Formula, Symmetry, Case, Functional, Remark, Interstitial Cu migration barrier along the lowest-energy path [eV]
Ruddlesden-Popper Sr₃Fe₂O₆, I4/mmm, -, "r2SCAN+U (on a learned potential's structures, which DFT didn't relax again where its forces were small, with any size correction from that potential's own relaxations)", -, 0.302
tetragonal LaVO4, I41/amd, -, "r2SCAN (on a learned potential's structures, which DFT didn't relax again where its forces were small, with any size correction from that potential's own relaxations)", -, 0.124
zircon-type GdVO₄, -, -, "r2SCAN (on a learned potential's structures, which DFT didn't relax again where its forces were small, with any size correction from that potential's own relaxations)", -, 0.068
BiInO₄, Cmmm, -, "r2SCAN (on a learned potential's structures, which DFT didn't relax again where its forces were small, with any size correction from that potential's own relaxations)", here with no correction for the supercell's size, 0.124
olivine Mg₂GeO₄, -, "ion: Cu, by: interstitial, directions: 1", "r2SCAN (on a learned potential's structures, which DFT didn't relax again where its forces were small, with any size correction from that potential's own relaxations)", -, 0.98
SrSi₄O₉, P321, "ion: Cu, by: interstitial, directions: 1", "r2SCAN (on a learned potential's structures, which DFT didn't relax again where its forces were small, with any size correction from that potential's own relaxations)", here with no correction for the supercell's size, 1.157
orthorhombic PrGaO₃, -, -, "r2SCAN (on a learned potential's structures, which DFT didn't relax again where its forces were small, with any size correction from that potential's own relaxations)", -, 0.549
wulfenite (PbMoO4), I41/a, -, "r2SCAN (on a learned potential's structures, which DFT didn't relax again where its forces were small, with any size correction from that potential's own relaxations)", -, 0.486